compound	case	method	remark	C_Q (e²qQ/h) of ⁶⁷Zn [MHz]
low-density amorphous InGaZnO4 (5.24 g/cm³)	Zn atom (bonded to 4 O at 1.92 to 2.03 Å), quenched sample no. 3, free of defects	HSE06 on r2SCAN geometries	such values missed their lab check; a learned potential made the glass; the sign means little, as η is near 1	-22.4